Calculated properties

TASK gives an O vacancy decorated with 2 H near the interface of amorphous SiO2 on amorphous InGaZnO4 (model no. 2) (z = 5.7 Å into amorphous SiO2, with z = 0 at interface 2) (remark: one site in one model; shallow levels aren't counted; the passivant doesn't stay bonded at the defect; includes a wider rearrangement of the stack) a stable charge state at the VBM of amorphous InGaZnO4 of 4 e and an equilibrium defect charge in the n-type limit, E_F = E_C of amorphous InGaZnO4 of 0.00 e.
DFT-r2SCAN gives V_O–2H complex near the interface of a-Al2O3 on a-InGaZnO4 (z = 2.5 Å into amorphous InGaZnO4, with z = 0 at interface 2) (remark: one site in one model; shallow levels aren't counted; the passivant doesn't stay bonded at the defect; includes a wider rearrangement of the stack) a stable charge state at the VBM of amorphous InGaZnO4 of 4 e and an equilibrium defect charge in the n-type limit, E_F = E_C of amorphous InGaZnO4 of 2 e.